Simulation summary

| Compound | System | Theory | Remark | Quadrupole coupling C_Q of ¹⁷O [MHz] | Field-gradient asymmetry η |
|---|---|---|---|---|---|
| am-InGaZnO$_{4}$ | O atom (bonded to 1 Ga and 2 Zn; 2.76 Å from the defect) at interstitial H (charge -1; as a hydroxyl; nearest metals Zn at 2.5 Å, Ga at 2.7 Å, Zn at 2.7 Å, In at 2.8 Å and Zn at 2.8 Å) | r²SCAN | such values missed their lab check; a learned potential made the glass; metals trap two of the electrons, and in HSE06 such forms are almost never as stable as charge +1; includes a lasting rearrangement of the glass | 5.91 | 0.64 |